Relaxed structures from a DFT study of F on Sb's site in Al8SbAs7 (F-43m)

They can include metastable forms and reference structures, such as a clean host or a free molecule. Learned potentials proposed many of the starting structures, and made any amorphous part.

A periodic cell (Al32As28FSb3, charge +2), relaxed in r2SCAN:
64
Lattice="0 11.485 0 -11.485 0 0 0 0 11.485" pbc="T T T"
As -5.747 0.004 0.003
As -0.002 5.742 0.004
Al -4.301 1.427 1.407
Al -1.429 4.296 1.408
Al -10.062 7.187 1.407
Al -7.192 10.061 1.407
Al -7.218 4.271 1.505
Al -4.276 7.214 1.505
Al -9.776 1.713 1.725
Al -1.719 9.769 1.726
As -2.874 5.712 2.85
As -2.873 0.027 2.89
As -5.714 2.87 2.85
As -0.033 2.869 2.893
As -8.62 5.774 2.851
As -11.461 8.615 2.89
As -5.778 8.615 2.851
As -8.619 11.454 2.893
Al -7.198 1.512 4.264
Al -9.976 4.29 4.265
Al -4.312 4.306 4.319
Al -7.183 7.177 4.32
Al -1.521 7.193 4.264
Al -4.296 9.968 4.264
Al -1.425 1.417 4.366
Al -10.074 10.065 4.365
As -8.59 2.898 5.732
As -5.745 5.744 5.738
As -8.624 8.619 5.749
As -2.9 8.589 5.732
As -0.005 -0.001 5.774
As -2.872 2.865 5.75
Sb -0.009 5.739 5.781
Sb -5.749 11.48 5.781
Al -10.027 1.464 7.144
Al -1.468 10.021 7.146
Al -7.162 4.329 7.189
Al -4.332 7.158 7.191
Al -4.232 1.494 7.266
Al -1.502 4.219 7.271
Al -9.997 7.259 7.264
Al -7.271 9.988 7.27
As -8.654 0.044 8.636
As -11.446 2.836 8.635
As -5.735 2.874 8.63
As -2.873 5.734 8.632
As -8.618 5.756 8.628
As -5.755 8.619 8.631
As -0.044 8.65 8.636
As -2.84 11.445 8.634
Al -1.279 1.276 9.972
Al -7.157 1.426 10.049
Al -4.184 4.182 10.015
Al -10.065 4.334 10.048
Al -7.304 7.302 10.012
Al -10.208 10.206 9.971
Al -1.425 7.152 10.052
Al -4.338 10.065 10.051
F -0.005 0.004 10.599
As -2.719 2.717 11.47
As -8.62 2.872 11.457
Sb -5.744 5.744 11.451
As -2.871 8.619 11.456
As -8.768 8.767 11.469

A periodic cell (Al32As28FSb3), relaxed in r2SCAN with forces of up to 0.11 eV/Å left:
64
Lattice="0 11.485 0 -11.485 0 0 0 0 11.485" pbc="T T T"
As -2.879 2.861 0.031
As -8.585 8.65 0.018
F -1.262 11.466 0.013
Al -9.966 1.062 1.053
Al -1.602 10.163 1.312
Al -1.371 4.261 1.422
Al -10.045 7.206 1.404
Al -4.351 1.445 1.45
Al -7.266 4.231 1.487
Al -4.218 7.193 1.495
Al -7.102 10.004 1.46
As -11.398 2.664 2.661
As -0.025 8.762 2.709
As -8.582 11.449 2.815
As -2.891 0.026 2.872
As -5.756 2.889 2.888
As -8.634 5.75 2.86
As -2.811 5.71 2.859
As -5.689 8.569 2.898
Al -7.26 1.489 4.236
Al -10.008 4.165 4.164
Al -1.454 7.282 4.189
Al -1.377 1.426 4.26
Al -4.282 4.309 4.307
Al -7.176 7.157 4.316
Al -4.221 9.974 4.275
Al -10.044 10.068 4.263
As -8.634 2.864 5.747
As -2.819 2.861 5.709
Sb -11.463 5.74 5.731
As -5.721 5.735 5.733
As -8.635 8.613 5.721
As -11.461 11.48 5.732
Sb -5.75 11.476 5.738
As -2.814 8.612 5.76
Al -10.049 1.413 7.204
Al -4.216 1.496 7.204
Al -7.174 4.316 7.155
Al -4.283 7.163 7.16
Al -7.264 9.984 7.238
Al -1.373 10.048 7.21
Al -1.462 4.198 7.273
Al -10.008 7.308 7.306
As -8.592 0.025 8.645
As -5.694 2.898 8.572
As -8.634 5.723 8.607
As -2.821 5.761 8.61
As -5.753 8.586 8.583
As -2.878 11.444 8.611
As -0.039 2.722 8.746
As -11.398 8.811 8.808
Al -7.111 1.461 10.01
Al -4.216 4.266 9.976
Al -7.257 7.234 9.98
Al -1.378 7.212 10.043
Al -4.346 10.021 10.026
Al -10.051 4.265 10.056
Al -1.577 1.293 10.18
Al -9.966 10.417 10.408
As -8.594 2.826 11.445
As -2.887 8.601 11.449
As -11.461 5.739 11.473
Sb -5.752 5.732 11.481
As -5.725 11.477 11.475

A periodic cell (Al32As28FSb3, charge +1, atomic moments summing to 0.3 μB), relaxed in r2SCAN with forces of up to 0.22 eV/Å left:
64
Lattice="0 11.485 0 -11.485 0 0 0 0 11.485" pbc="T T T"
As -2.858 2.838 0.034
As -8.595 8.618 0.02
F -1.008 11.46 0.007
Al -1.541 10.176 1.295
Al -9.915 1.448 1.435
Al -1.417 4.304 1.424
Al -10.069 7.188 1.416
Al -7.131 10.04 1.431
Al -4.345 1.446 1.451
Al -7.241 4.261 1.496
Al -4.226 7.232 1.489
As -0.023 8.754 2.719
As -2.863 0.03 2.844
As -11.473 2.798 2.8
As -5.755 2.887 2.884
As -2.848 5.734 2.86
As -8.633 5.759 2.86
As -5.724 8.598 2.871
As -8.596 11.454 2.853
Al -9.99 4.228 4.225
Al -1.47 7.283 4.185
Al -4.224 9.98 4.237
Al -1.419 1.421 4.306
Al -7.24 1.5 4.26
Al -4.297 4.314 4.313
Al -7.173 7.166 4.304
Al -10.065 10.054 4.282
As -2.845 2.864 5.731
As -5.737 5.737 5.734
Sb -0.011 5.737 5.734
As -8.631 8.61 5.713
As -2.844 8.608 5.736
As -11.476 11.477 5.735
Sb -5.723 11.478 5.734
As -8.63 2.868 5.755
Al -10.066 1.423 7.187
Al -4.217 1.488 7.236
Al -7.168 4.306 7.165
Al -9.988 7.244 7.242
Al -4.295 7.158 7.157
Al -7.24 9.973 7.21
Al -1.42 10.049 7.169
Al -1.47 4.185 7.284
As -8.591 0.026 8.608
As -5.717 2.874 8.596
As -8.63 5.715 8.605
As -2.842 5.74 8.606
As -5.753 8.586 8.585
As -2.859 11.441 8.636
As -0.028 2.722 8.746
As -11.471 8.672 8.668
Al -7.131 1.434 10.036
Al -4.214 4.233 9.981
Al -10.067 4.283 10.046
Al -7.24 7.211 9.972
Al -1.418 7.169 10.049
Al -9.915 10.035 10.025
Al -4.344 10.019 10.025
Al -1.523 1.277 10.195
As -8.591 2.864 11.444
As -2.864 8.627 11.443
As -11.477 5.735 11.475
Sb -5.722 5.733 11.475
As -5.727 11.48 11.475

A periodic cell (Al32As28FSb3, charge +1, atomic moments summing to 0.3 μB), relaxed in r2SCAN with forces of up to 0.17 eV/Å left:
64
Lattice="0 11.485 0 -11.485 0 0 0 0 11.485" pbc="T T T"
F -0.03 1.002 0.025
As -2.869 2.826 0.045
Sb -5.769 5.69 0.002
As -0.022 5.702 0.006
As -8.644 8.568 0.025
As -5.77 11.453 0.007
Al -10.214 1.501 1.297
Al -4.343 1.393 1.434
Al -10.065 7.108 1.434
Al -7.22 10.03 1.429
Al -7.273 4.194 1.505
Al -1.473 4.309 1.46
Al -4.296 7.201 1.511
Al -1.549 9.838 1.535
As -8.776 11.482 2.731
As -2.846 11.452 2.832
As -5.765 2.824 2.876
As -0.059 2.828 2.857
As -8.633 5.702 2.884
As -2.906 5.726 2.894
As -11.476 8.571 2.873
As -5.779 8.605 2.875
Al -7.314 1.44 4.2
Al -10.012 4.193 4.247
Al -1.451 1.393 4.329
Al -4.342 4.27 4.324
Al -7.194 7.144 4.316
Al -1.529 7.205 4.284
Al -10.074 10.046 4.304
Al -4.274 9.964 4.261
As -8.637 2.82 5.748
As -2.894 2.827 5.748
As -5.763 5.713 5.745
As -8.636 8.602 5.727
Sb -0.021 5.691 5.754
As -2.894 8.604 5.772
Sb -5.777 11.467 5.764
As -0.018 11.454 5.751
Al -10.07 1.389 7.192
Al -7.185 4.267 7.165
Al -4.336 7.14 7.183
Al -10 7.211 7.227
Al -1.442 10.032 7.202
Al -4.216 1.444 7.299
Al -1.519 4.191 7.26
Al -7.288 9.963 7.273
As -11.469 2.834 8.647
As -5.766 2.825 8.619
As -8.612 5.722 8.597
As -2.899 5.7 8.618
As -5.741 8.605 8.624
As -0.041 8.569 8.625
As -8.708 11.435 8.694
As -2.752 11.478 8.759
Al -4.26 4.191 9.996
Al -10.05 4.313 10.039
Al -1.449 7.108 10.048
Al -7.243 7.212 9.985
Al -7.203 1.389 10.053
Al -10.112 9.925 10.094
Al -4.32 10.046 10.066
Al -1.315 1.493 10.197
As -8.655 2.833 11.453
As -2.885 8.569 11.461

A periodic cell (Al64As56FSb7, charge +2), relaxed in r2SCAN:
128
Lattice="-11.485 0 11.485 0 11.485 11.485 -11.485 11.485 0" pbc="T T T"
As -2.872 0.034 2.885
As -0.035 2.872 2.885
As -11.447 8.61 2.884
As -8.61 11.447 2.886
Al -4.311 4.309 4.284
Al -7.172 7.171 4.283
Al -10.066 10.065 4.367
Al -12.902 12.902 4.365
As -2.878 2.875 5.724
As -5.742 5.74 5.72
As -8.604 8.604 5.724
Sb -5.763 0.015 5.753
Sb -11.469 5.72 5.752
Sb -0.015 5.762 5.754
As -14.364 8.604 5.772
As -11.485 11.484 5.782
Sb -5.72 11.469 5.751
As -8.604 14.364 5.774
Al -7.173 4.309 7.147
Al -4.312 7.172 7.146
Al -9.986 7.238 7.233
Al -12.923 10.042 7.2
Al -7.237 9.986 7.233
Al -10.042 12.922 7.199
Al -15.728 12.979 7.233
Al -12.982 15.728 7.232
As -8.654 0.051 8.614
As -11.433 2.83 8.614
As -5.75 2.877 8.597
As -14.341 5.729 8.626
As -8.604 5.732 8.599
As -2.879 5.751 8.596
As -17.243 8.627 8.626
As -11.485 8.602 8.612
As -5.731 8.604 8.599
As -0.051 8.652 8.615
As -2.831 11.434 8.614
As -14.363 11.48 8.612
As -8.601 11.484 8.612
As -5.728 14.342 8.628
As -11.482 14.363 8.608
As -8.627 17.241 8.628
Al -10.059 4.335 10.034
Al -7.239 7.239 9.978
Al -9.992 9.993 9.983
Al -4.334 10.059 10.035
Al -18.632 12.908 10.033
Al -12.977 12.977 9.982
Al -15.729 15.729 9.975
Al -12.909 18.631 10.034
Al -12.917 7.178 10.052
Al -15.79 10.05 10.05
Al -7.177 12.915 10.053
Al -10.053 15.789 10.05
As -8.614 2.867 11.447
As -2.867 8.614 11.447
As -11.472 5.749 11.474
Sb -5.741 5.74 11.466
As -14.356 8.613 11.474
As -8.612 8.61 11.472
As -17.217 11.495 11.473
Sb -11.485 11.486 11.472
As -5.749 11.471 11.476
As -14.36 14.358 11.472
As -8.613 14.355 11.472
As -11.497 17.216 11.474
Al -12.907 4.304 12.869
Al -10.047 7.186 12.909
Al -7.187 10.045 12.909
Al -18.661 10.061 12.869
Al -15.783 12.921 12.909
Al -4.304 12.907 12.869
Al -12.923 15.782 12.909
Al -10.062 18.661 12.87
Al -15.738 7.228 12.953
Al -12.975 9.993 12.963
Al -9.993 12.976 12.963
Al -18.707 15.749 13.004
Al -7.229 15.737 12.953
Al -15.748 18.705 13.003
Al -21.246 13.206 13.217
Al -13.206 21.247 13.216
As -14.353 5.711 14.315
As -17.255 8.614 14.313
As -11.48 8.613 14.339
As -14.356 11.488 14.339
As -8.614 11.479 14.339
As -11.49 14.355 14.339
As -5.713 14.351 14.314
As -8.614 17.254 14.313
As -8.617 5.755 14.359
As -5.753 8.616 14.358
As -17.215 14.353 14.358
As -14.352 17.215 14.359
Al -12.979 7.222 15.69
Al -15.746 9.988 15.69
Al -7.223 12.978 15.69
Al -9.989 15.746 15.689
Al -10.054 10.054 15.773
Al -12.915 12.914 15.773
Al -18.697 13.001 15.769
Al -21.453 15.756 15.768
Al -15.794 15.794 15.811
Al -18.66 18.66 15.811
Al -12.999 18.696 15.769
Al -15.757 21.454 15.769
As -14.374 8.593 17.176
As -8.626 8.623 17.22
As -11.484 11.484 17.2
As -14.344 14.344 17.219
As -8.595 14.373 17.175
As -17.227 17.228 17.239
Al -12.94 10.029 18.585
Al -10.03 12.939 18.584
Al -15.707 12.982 18.735
Al -12.981 15.706 18.736
Al -18.643 15.81 18.69
Al -15.81 18.645 18.69
Al -21.474 18.746 18.736
Al -18.749 21.473 18.734
Al -12.761 12.762 21.431
Al -21.687 21.687 21.429
Al -15.67 15.671 21.485
Al -18.784 18.783 21.487
F -11.485 11.485 22.047
As -14.197 14.197 22.935
Sb -17.228 17.227 22.931
As -20.256 20.255 22.94

A periodic cell (Al64As56FSb7), relaxed in r2SCAN:
128
Lattice="-11.485 0 11.485 0 11.485 11.485 -11.485 11.485 0" pbc="T T T"
Sb -5.759 5.759 0.009
As -5.796 2.896 2.898
As -2.827 5.698 2.876
As -8.65 5.787 2.882
Al -12.884 12.927 4.247
Al -4.308 4.309 4.308
Al -7.163 7.176 4.31
Al -10.059 10.068 4.251
As -2.832 2.878 5.701
As -5.732 5.745 5.745
As -14.359 8.626 5.731
As -8.651 8.602 5.7
As -11.485 11.486 5.707
Sb -5.759 11.477 5.726
As -8.63 14.343 5.722
Sb -5.757 0.006 5.759
As -8.648 2.879 5.789
As -2.827 8.611 5.79
Al -7.162 4.31 7.177
Al -10.005 7.221 7.224
Al -4.308 7.18 7.18
Al -7.277 9.983 7.207
Al -12.908 10.06 7.158
Al -10.066 12.912 7.16
Al -15.692 12.984 7.205
Al -12.963 15.755 7.218
As -14.357 5.731 8.626
As -8.649 5.699 8.606
As -2.83 5.788 8.609
As -17.198 8.614 8.616
As -11.498 8.603 8.604
As -5.798 8.589 8.591
As -2.922 11.45 8.621
As -14.34 11.482 8.604
As -8.631 11.485 8.605
As -17.161 14.385 8.586
As -11.476 14.369 8.604
As -5.786 14.363 8.609
As -8.628 17.25 8.629
As -20.08 11.511 8.671
Al -7.275 7.206 9.986
Al -10.005 9.984 9.985
Al -4.39 10.027 10.03
Al -18.587 12.954 10.015
Al -12.968 12.988 9.984
Al -15.691 15.767 9.986
Al -12.882 18.724 10.047
Al -10.059 4.25 10.071
Al -12.908 7.159 10.061
Al -15.774 10.058 10.058
Al -7.205 12.918 10.054
Al -10.065 15.813 10.06
As -2.922 8.617 11.45
As -11.484 5.71 11.486
Sb -5.759 5.727 11.48
As -14.341 8.604 11.483
As -8.63 8.604 11.487
As -20.08 8.672 11.514
As -17.204 11.487 11.485
Sb -11.488 11.486 11.486
As -5.776 11.486 11.487
F -1.305 11.481 11.489
As -20.078 14.3 11.458
As -14.341 14.367 11.488
As -8.63 14.368 11.487
As -2.921 14.352 11.521
As -11.484 17.262 11.488
Al -21.462 12.535 12.535
Al -13.111 21.668 12.789
Al -12.88 4.243 12.925
Al -10.064 7.159 12.913
Al -7.204 10.053 12.919
Al -15.774 12.914 12.914
Al -4.388 12.943 12.945
Al -12.908 15.812 12.912
Al -10.058 18.721 12.902
Al -15.691 7.205 12.986
Al -18.585 10.017 12.954
Al -12.968 9.982 12.988
Al -10.004 12.986 12.986
Al -18.732 15.695 12.981
Al -7.275 15.765 12.989
Al -15.766 18.723 12.986
As -22.885 14.139 14.143
As -11.543 20.257 14.199
As -8.627 5.723 14.345
As -20.08 11.455 14.3
As -14.36 17.239 14.345
As -17.162 8.585 14.386
As -11.475 8.602 14.369
As -5.787 8.607 14.364
As -14.339 11.488 14.366
As -8.629 11.485 14.368
As -2.922 11.522 14.355
As -17.199 14.355 14.357
As -11.496 14.367 14.368
Al -21.505 15.641 15.64
Al -18.734 12.979 15.695
Al -12.981 18.789 15.667
Al -15.765 21.469 15.733
Al -12.963 7.218 15.755
Al -15.689 9.985 15.766
Al -10.064 10.059 15.813
Al -12.907 12.911 15.811
Al -7.273 12.985 15.767
Al -10.003 15.748 15.751
Al -15.786 15.804 15.807
Al -18.696 18.646 15.812
As -14.356 14.345 17.24
Sb -22.91 17.229 17.228
As -17.24 17.226 17.229
Sb -11.535 17.231 17.224
As -8.627 8.627 17.251
As -11.483 11.488 17.263
Al -18.698 15.809 18.647
Al -12.881 10.049 18.727
Al -10.059 12.901 18.723
Al -15.764 12.986 18.724
Al -15.786 18.65 18.651
Al -12.977 15.671 18.786
Al -21.505 18.817 18.817
Al -18.73 21.476 18.761
As -11.547 14.199 20.258
As -22.889 20.315 20.316
Al -15.764 15.733 21.47
Al -18.732 18.761 21.479
Al -13.109 12.789 21.669
Al -21.465 21.92 21.921

A periodic cell (Al64As56FSb7, charge +1, atomic moments summing to 0.3 μB), relaxed in r2SCAN with forces of up to 0.12 eV/Å left:
128
Lattice="-11.485 0 11.485 0 11.485 11.485 -11.485 11.485 0" pbc="T T T"
As -2.884 2.844 0.042
Sb -5.738 5.737 0.011
As -2.883 0.043 2.845
As -2.864 5.72 2.882
As -8.649 5.775 2.875
As -5.721 8.6 2.887
Al -4.327 4.312 4.311
Al -7.182 7.177 4.308
Al -10.076 10.062 4.283
Al -12.916 12.919 4.303
Sb -5.737 0.009 5.737
As -2.864 2.882 5.72
As -5.756 5.742 5.743
As -14.346 8.628 5.731
As -8.649 8.61 5.71
As -11.488 11.49 5.729
Sb -5.739 11.476 5.748
As -8.613 14.347 5.744
As -8.648 2.872 5.775
As -2.863 8.604 5.767
Al -7.184 4.309 7.177
Al -10.008 7.227 7.229
Al -4.327 7.174 7.174
Al -7.273 9.988 7.216
Al -12.911 10.058 7.17
Al -10.061 12.917 7.172
Al -15.716 12.984 7.227
Al -12.979 15.739 7.233
As -5.724 2.886 8.601
As -14.346 5.733 8.628
As -8.649 5.71 8.613
As -2.864 5.767 8.604
As -17.193 8.611 8.611
As -11.495 8.61 8.61
As -5.79 8.594 8.595
As -2.884 11.444 8.641
As -20.073 11.517 8.627
As -14.347 11.485 8.607
As -8.63 11.488 8.607
As -5.763 14.35 8.623
As -11.481 14.364 8.608
As -8.611 17.233 8.627
Al -7.272 7.216 9.991
Al -10.002 9.989 9.989
Al -4.379 10.031 10.03
Al -18.604 12.927 10.045
Al -12.973 12.983 9.988
Al -15.715 15.745 9.987
Al -10.078 4.28 10.061
Al -12.91 7.17 10.059
Al -15.772 10.054 10.053
Al -7.201 12.915 10.057
Al -10.06 15.8 10.053
Al -12.915 18.667 10.053
As -2.884 8.641 11.442
As -11.486 5.728 11.491
Sb -5.737 5.748 11.476
As -20.074 8.63 11.518
As -14.346 8.609 11.483
As -8.629 8.607 11.489
As -17.2 11.487 11.486
Sb -11.489 11.486 11.485
As -5.767 11.486 11.486
F -1.067 11.481 11.487
As -20.075 14.345 11.454
As -14.347 14.364 11.487
As -8.63 14.363 11.484
As -11.486 17.241 11.482
Al -13.043 21.679 12.777
Al -12.916 4.303 12.918
Al -10.058 7.17 12.92
Al -18.601 10.046 12.927
Al -7.198 10.055 12.916
Al -21.396 12.928 12.927
Al -15.772 12.919 12.918
Al -4.378 12.94 12.941
Al -12.911 15.8 12.912
Al -10.075 18.689 12.909
Al -15.714 7.228 12.982
Al -12.972 9.988 12.982
Al -10.002 12.981 12.982
Al -18.704 15.731 12.994
Al -7.273 15.754 12.983
Al -15.732 18.74 12.982
As -11.522 20.25 14.206
As -20.075 11.453 14.343
As -22.96 14.285 14.285
As -14.346 17.24 14.343
As -8.613 5.739 14.353
As -11.48 8.607 14.363
As -5.762 8.619 14.351
As -14.346 11.487 14.362
As -8.63 11.481 14.364
As -17.196 14.361 14.361
As -11.495 14.361 14.361
As -5.79 14.375 14.376
Al -12.978 7.233 15.738
Al -15.712 9.988 15.744
Al -18.705 12.992 15.731
Al -21.469 15.707 15.712
Al -10.007 15.742 15.743
Al -12.971 18.785 15.67
Al -15.732 21.473 15.715
Al -10.059 10.05 15.801
Al -12.911 12.912 15.8
Al -7.271 12.979 15.755
Al -15.772 15.807 15.807
Al -18.661 18.656 15.8
As -8.613 8.619 17.233
As -11.485 11.481 17.241
As -14.346 14.342 17.239
Sb -22.96 17.229 17.23
As -17.224 17.227 17.228
Sb -11.525 17.229 17.225
Al -15.772 18.648 18.647
Al -12.914 10.054 18.667
Al -10.076 12.909 18.69
Al -15.733 12.983 18.74
Al -18.662 15.8 18.659
Al -18.702 21.463 18.724
Al -12.972 15.674 18.782
Al -21.469 18.747 18.75
As -11.53 14.205 20.249
As -22.961 20.171 20.172
Al -15.731 15.716 21.473
Al -18.701 18.728 21.466
Al -21.396 21.531 21.528
Al -13.043 12.777 21.679

A periodic cell (Al32As28FSb3, charge +2), relaxed in r2SCAN with forces of up to 0.27 eV/Å left:
64
Lattice="0 11.485 0 -11.485 0 0 0 0 11.485" pbc="T T T"
As -2.864 2.862 0.038
Sb -5.732 5.763 0.007
As -8.63 8.633 0.034
F -0.413 11.127 0.258
Al -1.387 10.123 1.334
Al -1.431 4.35 1.425
Al -10.075 7.177 1.448
Al -7.148 10.072 1.423
Al -4.327 1.426 1.452
Al -7.235 4.268 1.504
Al -4.229 7.274 1.499
Al -9.848 1.651 1.653
As -2.817 0.016 2.807
As 0 8.689 2.8
As -5.742 2.882 2.869
As -0.038 2.874 2.865
As -8.622 5.763 2.869
As -2.873 5.752 2.865
As -5.75 8.632 2.866
As -8.628 11.459 2.865
Al -1.5 7.284 4.207
Al -4.222 10.004 4.212
Al -1.454 1.424 4.314
Al -7.234 1.517 4.26
Al -9.987 4.271 4.259
Al -4.315 4.327 4.312
Al -7.174 7.186 4.31
Al -10.082 10.049 4.315
Sb -5.735 0 5.729
As -0.009 0.012 5.733
As -2.875 2.875 5.733
As -5.748 5.754 5.738
Sb -0.022 5.769 5.728
As -8.628 8.628 5.728
As -2.874 8.629 5.734
As -8.623 2.883 5.754
Al -10.067 1.433 7.149
Al -1.436 10.065 7.142
Al -4.256 1.509 7.233
Al -7.175 4.326 7.171
Al -1.51 4.255 7.233
Al -9.989 7.242 7.229
Al -4.317 7.183 7.162
Al -7.244 9.99 7.226
As -8.641 0.039 8.634
As -11.462 2.852 8.639
As -5.755 2.877 8.613
As -8.625 5.744 8.613
As -2.877 5.756 8.61
As -5.748 8.623 8.607
As -0.044 8.632 8.625
As -2.866 11.454 8.629
Al -1.62 1.59 9.9
Al -9.89 9.867 9.88
Al -4.256 4.257 9.979
Al -7.238 7.237 9.979
Al -7.152 1.432 10.059
Al -10.07 4.347 10.059
Al -1.46 7.17 10.065
Al -4.331 10.037 10.061
As -8.632 2.868 11.45
As -5.734 0.011 11.48
As -0.006 5.764 11.482
As -2.839 8.662 11.47

A periodic cell (Al32As28FSb3, charge +2), relaxed in r2SCAN with forces of up to 0.21 eV/Å left:
64
Lattice="0 11.485 0 -11.485 0 0 0 0 11.485" pbc="T T T"
As -5.747 0.016 0.005
As -0.015 5.744 0.008
As -8.683 8.683 0.021
Al -4.322 1.458 1.417
Al -1.458 4.318 1.419
Al -10.075 7.169 1.422
Al -7.169 10.073 1.422
Al -7.239 4.278 1.507
Al -4.277 7.242 1.507
Al -1.666 9.852 1.642
Al -9.833 1.687 1.663
As -2.872 0.044 2.867
As -5.741 2.887 2.862
As -0.046 2.874 2.878
As -2.889 5.741 2.86
As -8.631 5.773 2.868
As -11.468 8.64 2.865
As -5.771 8.631 2.869
As -8.638 11.466 2.868
Al -7.233 1.523 4.258
Al -9.993 4.282 4.264
Al -4.326 4.324 4.321
Al -7.19 7.188 4.32
Al -1.527 7.229 4.258
Al -4.28 9.992 4.261
Al -10.081 10.078 4.349
Al -1.442 1.434 4.355
As -8.618 2.897 5.746
As -2.883 2.883 5.748
As -5.758 5.76 5.743
As -8.636 8.634 5.741
As -2.897 8.617 5.743
Sb -5.754 0.019 5.766
As -0.016 0.013 5.765
Sb -0.028 5.747 5.77
Al -10.069 1.472 7.161
Al -7.178 4.333 7.182
Al -4.332 7.176 7.183
Al -10.003 7.258 7.245
Al -7.265 10.001 7.249
Al -1.476 10.066 7.16
Al -4.237 1.507 7.268
Al -1.511 4.228 7.279
As -8.653 0.061 8.639
As -5.751 2.886 8.622
As -8.632 5.759 8.619
As -2.884 5.754 8.628
As -5.759 8.633 8.618
As -0.061 8.649 8.635
As -11.481 2.834 8.66
As -2.846 11.479 8.652
Al -9.989 9.984 9.907
Al -4.211 4.21 10.005
Al -10.081 4.336 10.04
Al -7.263 7.263 9.99
Al -4.341 10.079 10.04
Al -1.338 1.322 10.073
Al -7.154 1.442 10.06
Al -1.44 7.154 10.065
F -0.266 0.213 10.949
As -8.629 2.884 11.45
As -2.786 2.786 11.482
Sb -5.741 5.745 11.467
As -2.878 8.635 11.45

A periodic cell (Al32As28FSb3, charge +2), relaxed in r2SCAN with forces of up to 0.30 eV/Å left:
64
Lattice="0 11.485 0 -11.485 0 0 0 0 11.485" pbc="T T T"
As -2.785 2.765 0.011
As -8.709 8.693 0.012
Al -1.439 10.067 1.288
Al -4.318 1.428 1.426
Al -1.427 4.311 1.411
Al -10.065 7.17 1.425
Al -7.17 10.062 1.411
Al -7.206 4.282 1.509
Al -4.238 7.248 1.492
Al -9.762 1.724 1.717
As -2.795 0.012 2.771
As -2.866 5.729 2.845
As -5.758 8.619 2.846
As -11.48 8.703 2.762
As -5.724 2.872 2.867
As -0.024 2.877 2.883
As -8.618 5.766 2.866
As -8.609 11.462 2.881
Al -1.502 7.261 4.194
Al -4.227 9.983 4.197
Al -1.429 1.404 4.317
Al -7.206 1.513 4.28
Al -9.975 4.283 4.28
Al -4.301 4.313 4.312
Al -7.174 7.184 4.312
Al -10.085 10.058 4.314
As -2.864 2.848 5.727
As -5.753 5.733 5.727
As -8.641 8.62 5.725
As -2.885 8.601 5.716
As -0.009 11.478 5.749
As -8.614 2.875 5.761
Sb -0.033 5.754 5.758
Sb -5.727 11.46 5.755
Al -1.46 10.031 7.138
Al -10.06 1.43 7.17
Al -4.234 1.492 7.248
Al -7.169 4.316 7.182
Al -9.995 7.247 7.245
Al -4.328 7.155 7.157
Al -1.499 4.185 7.271
Al -7.289 9.983 7.255
As -5.751 2.852 8.616
As -8.637 5.73 8.615
As -2.883 5.716 8.601
As -5.769 8.601 8.598
As -0.059 8.628 8.63
As -2.858 11.431 8.63
As -8.702 0.015 8.685
As -11.481 2.759 8.705
Al -4.217 4.191 9.989
Al -1.457 7.133 10.035
Al -7.287 7.258 9.984
Al -10.163 10.041 10.032
Al -4.351 10.03 10.029
Al -1.419 1.261 10.083
Al -7.164 1.413 10.057
Al -10.078 4.313 10.053
F -0.398 11.186 11.159
As -2.857 8.631 11.427
As -8.601 2.884 11.455
As -0.007 5.743 11.477
Sb -5.724 5.756 11.456
As -5.738 11.479 11.476

A periodic cell (Al32As28FSb3, charge +1, atomic moments summing to 0.3 μB), relaxed in r2SCAN with forces of up to 0.17 eV/Å left:
64
Lattice="0 11.485 0 -11.485 0 0 0 0 11.485" pbc="T T T"
As -8.696 2.786 0.02
As -0.005 5.732 0.004
As -2.808 8.68 0.018
As -5.749 11.479 0.005
Al -4.297 1.419 1.414
Al -1.434 4.283 1.416
Al -10.065 7.184 1.415
Al -7.196 10.05 1.418
Al -7.267 4.216 1.493
Al -4.236 7.245 1.491
Al -10.056 1.426 1.583
Al -1.445 10.035 1.571
As -5.725 2.862 2.849
As -8.619 5.76 2.848
As -5.768 8.604 2.85
As -2.868 0.022 2.884
As -0.042 2.856 2.891
As -2.877 5.713 2.85
As -11.458 8.615 2.886
As -8.626 11.441 2.892
Al -7.228 1.5 4.24
Al -9.981 4.257 4.237
Al -1.517 7.216 4.238
Al -4.269 9.966 4.238
Al -4.319 4.304 4.311
Al -7.176 7.163 4.313
Al -1.447 1.426 4.353
Al -10.057 10.038 4.357
As -8.593 2.892 5.73
As -5.748 5.733 5.746
As -2.9 8.584 5.733
As -2.887 2.871 5.757
Sb -0.008 5.737 5.761
As -8.61 8.597 5.757
Sb -5.751 11.471 5.762
As -0.006 11.48 5.764
Al -10.031 1.453 7.144
Al -1.464 10.02 7.143
Al -7.17 4.315 7.196
Al -4.33 7.156 7.192
Al -4.247 1.494 7.268
Al -1.512 4.231 7.269
Al -9.991 7.243 7.27
Al -7.257 9.973 7.274
As -8.643 0.032 8.626
As -11.455 2.843 8.62
As -5.751 2.865 8.643
As -8.623 5.734 8.643
As -2.877 5.743 8.642
As -5.743 8.608 8.645
As -0.046 8.63 8.629
As -2.855 11.441 8.623
Al -1.302 1.288 9.95
Al -4.197 4.186 10.017
Al -7.303 7.288 10.018
Al -10.199 10.185 9.957
Al -7.187 1.426 10.069
Al -10.06 4.295 10.07
Al -1.439 7.17 10.076
Al -4.314 10.049 10.072
F -0.011 0.001 10.456
As -2.733 2.721 11.459
Sb -5.752 5.735 11.476
As -8.762 8.752 11.467
